Calculated properties

product complex of the gas-phase abstraction Ti(CH3CH(CH3)O)4 + OH → Ti(CH3CH(CH2)O)(CH3CH(CH3)O)3 + H2O, doublet state
functional: ωB97M-V//ωB97X-D3(BJ)
remark: not checked against measurements
ΔH(298 K) relative to separated reactants: -87.0 kJ mol⁻¹